Within hybrid DFT (HSE06), the (100) surface plane of Cs₂MgCl₄ [I4/mmm, no. 139] (10.1 Å thick) is found to have an electron affinity of 1.15 eV.